r²SCAN+rVV10 run on otherwise H-passivated Si(110) surface, reaction Si2H6(g) → Si2H5* + H* (dissociative adsorption) at two bonded surface atoms (bare Si and bare Si), in-plane supercell area 1.25 nm² finished: length of the new Si-Si bond in the product = 2.36 Å, length of the new H-Si bond in the product = 1.50 Å